First-principles data

crystal	symmetry	system	method	calculated electronic band gap [eV]
Al1 Hf3 P1	Cmcm, orthorhombic	-	HSEsol	0.00
Al3 Au2 Cu1 Hf3	P6̄2m, hexagonal	(101̄0) facet, 11.6 Å film	optPBE-vdW	0.00